Computed values

compound; symmetry; functional; computed least direct gap [eV]; computed band gap with spin-orbit coupling [eV]
ZnAl2GeAs4; I-42m; DFT-HSE06; 1.78; 1.49